hybrid DFT (HSE06) gives a C interstitial (Cᵢ) in diamond-cubic Ge (net charge: +1, unpaired electrons: 1) (remark: rough, as its electronic state depends on the k-points) a distance from C to Ge (the nearest Ge) of 1.86 Å, a stretching force constant between C and Ge (the nearest Ge) of 18.4 eV/Å², a distance from C to Ge (the 2nd to 3rd nearest Ge) of 1.96 Å and a stretching force constant between C and Ge (the 2nd to 3rd nearest Ge) of 10.8 eV/Å².